First-principles data

crystal  symmetry  system  functional  Voronoi atomic spin population ρ [electrons]
4H-silicon carbide  -  Sc atom occupying a Si lattice site neighboring a Cl atom occupying a C lattice site, 4H polytype, charge +1, spin 1/2, on the quasi-cubic site of C and the quasi-cubic site of Si, about Cs symmetry, nucleus: C with 4 Si at 1.87 to 1.89 Å, 3.1 Å from the atom with the most spin  r²SCAN on HSE06 geometries  0.028
zincblende gallium arsenide  F4̄3m, No. 216  Zn atom occupying a Ga lattice site neighboring a Si atom occupying an As lattice site, charge -1, spin 1/2, about C3v symmetry, nucleus: Ga with 4 As at 2.45 to 2.46 Å, 6.18 Å from the atom with the most spin, mean of 3 alike  PBEsol on HSE06 geometries  0.015